Simulation summary

HSEsol gives a sheet of TiF3 (+2% biaxial strain in its plane) (remark: doubtful: this k-mesh is coarse for a metal) an ionization energy of 6.8 eV.
LDA predicts that a 2D sheet of MgI2 has an ionization energy of 6.5 eV.
PBE predicts that a 2D sheet of BiSbSeTe2 (remark: doubtful) has an ionization energy of 5.2 eV.
PBE gives a 2D sheet of GaIn5Se6 (+1.2% in-plane biaxial strain) an ionization energy of 5.9 eV.
PBE gives a 2D sheet of GeSb2Te4 (remark: doubtful) an ionization energy of 5.1 eV.
LDA gives a 2D sheet of MoSeTe (-0.75% in-plane biaxial strain) (remark: doubtful) an ionization energy of 5.0 eV.
r2SCAN gives a 2D sheet of GeBiInS4 (remark: doubtful) an ionization energy of 6.2 eV.
r2SCAN gives a 2D sheet of Bi5SbSeTe8 an ionization energy of 5.4 eV.